DFT results

| Compound | System | Functional | Remark | Result |
|---|---|---|---|---|
| amorphous oxide of Ga and Zn in the atomic ratio 1:5 | Zn atom (bonded to 5 O; 2.83 Å from the defect) at an O vacancy holding two H (charge +2; as one H on metal and a hydroxyl; the missing O was bonded to 1 Ga and 3 Zn; nearest metals Ga at 1.7 Å, Zn at 2.1 Å, Zn at 2.1 Å, Zn at 2.3 Å and Zn at 3.4 Å) | LAK on r2SCAN geometries | such values missed their lab check; a learned potential made the glass | quadrupole coupling C_Q of ⁶⁷Zn -20.2 MHz |
| amorphous oxide of In and Zn in the atomic ratio 1:2 | Zn atom (bonded to 4 O; 3.51 Å from the defect) at an O vacancy holding one H (charge -1; as H on metal; the missing O was bonded to 3 In and 2 Zn; nearest metals In at 1.8 Å, Zn at 2.1 Å, In at 2.3 Å, In at 2.8 Å and Zn at 2.9 Å) | r²SCAN | such values missed their lab check; a learned potential made the glass; it may ionize in a larger cell; metals trap two of the electrons, and in HSE06 such forms are almost never as stable as charge +1 | quadrupole coupling C_Q of ⁶⁷Zn -17.3 MHz; field-gradient asymmetry η 0.85 |
| In-Ga-Zn oxide (amorphous, 1:3:6 metal atomic ratio) | Zn atom (bonded to 4 O; 3.47 Å from the defect) at interstitial H (charge -1; as a hydroxyl; nearest metals Ga at 2.5 Å, Zn at 2.7 Å, Ga at 2.8 Å, Zn at 2.9 Å and In at 2.9 Å) | r²SCAN | such values missed their lab check; a learned potential made the glass; metals trap two of the electrons, and in HSE06 such forms are almost never as stable as charge +1; includes a lasting rearrangement of the glass | quadrupole coupling C_Q of ⁶⁷Zn 18.7 MHz; field-gradient asymmetry η 0.64 |
| amorphous In-Zn oxide (In:Zn = 1:3) | Zn atom (bonded to 4 O at 1.88 to 2.02 Å), defect-free, quenched sample 6 | r2SCAN with semicore states | such values missed their lab check; a learned potential made the glass | quadrupole coupling C_Q of ⁶⁷Zn 26.7 MHz |
| amorphous oxide of In and Zn in the atomic ratio 1:5 | Zn atom (bonded to 4 O; 3.59 Å from the defect) at interstitial H (charge -1; as a hydroxyl; nearest metals Zn at 2.5 Å, Zn at 2.5 Å, Zn at 2.5 Å, Zn at 2.6 Å and Zn at 3.1 Å) | HSE06 on r2SCAN geometries | such values missed their lab check; a learned potential made the glass; it may ionize in a larger cell; metals trap two of the electrons, and in HSE06 such forms are almost never as stable as charge +1 | quadrupole coupling C_Q of ⁶⁷Zn -17.4 MHz |
| a-InGaZnO4 at a low density of 4.75 g/cm³ | Zn atom (bonded to 4 O; 3.95 Å from the defect) at an O vacancy with one H 4.3 Å away (charge +1; as H on metal; the missing O was bonded to 2 In and 1 Ga; the metals nearest to the vacant site are Ga at 1.9 Å, In at 2.4 Å, In at 2.9 Å, Zn at 3.3 Å and Zn at 4.0 Å) | r²SCAN | such values missed their lab check; a learned potential made the glass | quadrupole coupling C_Q of ⁶⁷Zn 18.2 MHz; field-gradient asymmetry η 0.77 |
| amorphous oxide of Ga and Zn in the atomic ratio 1:1 | Zn atom (bonded to 4 O at 1.90 to 2.15 Å), defect-free, quenched sample 3 | LAK on r2SCAN geometries | such values missed their lab check; a learned potential made the glass | quadrupole coupling C_Q of ⁶⁷Zn -29.0 MHz |
| In-Ga-Zn oxide (amorphous, 1:1:4 metal atomic ratio) | Zn atom (bonded to 5 O at 1.98 to 2.16 Å), defect-free, quenched sample 5 | LAK on r2SCAN geometries | such values missed their lab check; a learned potential made the glass | quadrupole coupling C_Q of ⁶⁷Zn -12.1 MHz |
| In-Ga-Zn oxide (amorphous, 2:1:3 metal atomic ratio) | Zn atom (bonded to 4 O at 1.83 to 2.25 Å), defect-free, quenched sample 7 | LAK on r2SCAN geometries | such values missed their lab check; a learned potential made the glass | quadrupole coupling C_Q of ⁶⁷Zn -32.9 MHz |
| In-Ga-Zn oxide (amorphous, 4:2:3 metal atomic ratio) | Zn atom (bonded to 4 O; to 5 O without the defect; 1.92 Å from the defect) at an O vacancy (charge 0; the missing O was bonded to 1 In, 1 Ga and 1 Zn; nearest metals Ga at 1.7 Å, Zn at 1.9 Å, In at 2.4 Å, Zn at 3.0 Å and Zn at 3.5 Å) | LAK on r2SCAN geometries | such values missed their lab check; a learned potential made the glass | quadrupole coupling C_Q of ⁶⁷Zn 14.6 MHz |
| amorphous oxide of Ga and Zn in the atomic ratio 5:1 | Zn atom (bonded to 4 O at 1.97 to 2.07 Å), defect-free, quenched sample 4 | LAK on r2SCAN geometries | such values missed their lab check; a learned potential made the glass | quadrupole coupling C_Q of ⁶⁷Zn -11.7 MHz |
| amorphous In-Ga-Zn oxide (In:Ga:Zn = 1:2:1) | Zn atom (bonded to 4 O; 3.72 Å from the defect) at interstitial H (charge -1; as a hydroxyl; nearest metals Zn at 2.3 Å, Ga at 2.6 Å, In at 2.7 Å, In at 2.7 Å and In at 2.8 Å) | LAK on r2SCAN geometries | such values missed their lab check; a learned potential made the glass; metals trap two of the electrons, and in HSE06 such forms are almost never as stable as charge +1; includes a lasting rearrangement of the glass | quadrupole coupling C_Q of ⁶⁷Zn 17.3 MHz |
| amorphous oxide of In and Zn in the atomic ratio 2:1 | Zn atom (bonded to 4 O; to 5 O without the defect; 2.47 Å from the defect) at an O vacancy holding two H (charge +2; as one H on metal and a hydroxyl; the missing O was bonded to 1 In and 2 Zn; nearest metals Zn at 1.7 Å, In at 2.1 Å, Zn at 2.5 Å, In at 3.4 Å and In at 3.5 Å) | r²SCAN | such values missed their lab check; a learned potential made the glass; the sign means little, as η is near 1 | quadrupole coupling C_Q of ⁶⁷Zn -26.1 MHz; field-gradient asymmetry η 1 |
| In-Ga-Zn oxide (amorphous, 5:1:6 metal atomic ratio) | Zn atom (bonded to 4 O; 3.70 Å from the defect) at an O vacancy with one H 2.7 Å away (charge -1; as H on metal; the missing O was bonded to 1 In and 3 Zn; the metals nearest to the vacant site are Zn at 1.6 Å, Zn at 1.8 Å, In at 2.0 Å, Zn at 2.2 Å and Zn at 3.1 Å) | r²SCAN | such values missed their lab check; a learned potential made the glass; it may ionize in a larger cell; metals trap two of the electrons, and in HSE06 such forms are almost never as stable as charge +1; the sign means little, as η is near 1 | quadrupole coupling C_Q of ⁶⁷Zn -18.4 MHz; field-gradient asymmetry η 0.92 |
| amorphous In-Ga-Zn oxide (In:Ga:Zn = 3:2:1) | Zn atom (bonded to 4 O at 1.94 to 2.04 Å), defect-free, quenched sample 6 | LAK on r2SCAN geometries | such values missed their lab check; a learned potential made the glass | quadrupole coupling C_Q of ⁶⁷Zn -9.5 MHz |
| In-Ga-Zn oxide (amorphous, 5:1:3 metal atomic ratio) | Zn atom (bonded to 4 O at 1.91 to 2.12 Å), defect-free, quenched sample 6 | LAK on r2SCAN geometries | such values missed their lab check; a learned potential made the glass | quadrupole coupling C_Q of ⁶⁷Zn 26.4 MHz |
| In-Ga-Zn oxide (amorphous, 2:3:1 metal atomic ratio) | Zn atom (bonded to 4 O; 3.20 Å from the defect) at an O vacancy with one H 2.5 Å away (charge -1; as H on metal; the missing O was bonded to 2 Ga and 1 Zn; the metals nearest to the vacant site are Ga at 1.4 Å, Zn at 1.6 Å, Ga at 2.9 Å, Ga at 3.4 Å and Zn at 3.4 Å) | LAK on r2SCAN geometries | such values missed their lab check; a learned potential made the glass; metals trap two of the electrons, and in HSE06 such forms are almost never as stable as charge +1 | quadrupole coupling C_Q of ⁶⁷Zn -35.7 MHz |
| amorphous oxide of Ga and Zn in the atomic ratio 2:1 | Zn atom (bonded to 4 O; 3.03 Å from the defect) at interstitial H (charge +1; as a hydroxyl; nearest metals Zn at 2.3 Å, Ga at 2.4 Å, Ga at 2.9 Å, Zn at 3.0 Å and Ga at 3.1 Å) | r²SCAN | such values missed their lab check; a learned potential made the glass; includes a lasting rearrangement of the glass | quadrupole coupling C_Q of ⁶⁷Zn -25.4 MHz; field-gradient asymmetry η 0.58 |
| amorphous oxide of Ga and Zn in the atomic ratio 1:2 | Zn atom (neighbours O at 1.93, 1.96 and 2.03 Å; H at 1.60 Å; nearest metal Zn at 2.91 Å; 1.6 Å from the defect) at an O vacancy holding two H (charge 0; as two H on metals; the missing O was bonded to 4 Zn; nearest metals Zn at 1.6 Å, Zn at 1.8 Å, Zn at 2.3 Å, Zn at 2.6 Å and Zn at 3.4 Å) | r²SCAN | such values missed their lab check; a learned potential made the glass | quadrupole coupling C_Q of ⁶⁷Zn 27.5 MHz; field-gradient asymmetry η 0.16 |